Calculated properties

SrYCoO4 (space group I4mm) was studied in r2SCAN and r2SCAN+U (remark: signs depend on the cell's orientation), where its clamped-ion electro-optic coefficient r13 equals 1.62 pm/V, its clamped-ion electro-optic coefficient r51 equals 1.80 pm/V and its clamped-ion electro-optic coefficient r33 equals 0.68 pm/V.
HgCdTe2 (space group I-42d) was studied in r2SCAN + SOC (remark: The undoped crystal's own electrons and holes change the coefficient by 10 μV/K or more up to 10¹⁸ per cm³ at 300 K, up to 10¹⁹ at 600 K and up to 10¹⁹ at 900 K, and the second set's often at heavier doping and lower temperature too. Those values, of which some even have their sign reversed, hang on the gap, and on giving electrons and holes the same relaxation time. r2SCAN usually makes a gap too narrow. HSE06 gives these bands a gap of 0.48 eV), where its thermoelectric power of the undoped crystal at 300 K with density-of-states scattering equals -148 μV/K, its thermoelectric power of the undoped crystal at 600 K with density-of-states scattering equals -73 μV/K and its thermoelectric power of the undoped crystal at 900 K with density-of-states scattering equals -56 μV/K.
arsenic(III) selenide (As2Se3) (space group P-3m1) was studied in HSE06 + SOC, where its Seebeck coefficient S of the undoped material at 600 K equals -276 μV/K and its Seebeck coefficient S of the undoped material at 900 K equals -166 μV/K.
Within r2SCAN+U, K5V3F14 (space group Cccm) (remark: without LO-TO splitting) is found to have an ω_max(Γ) of 609 cm⁻¹.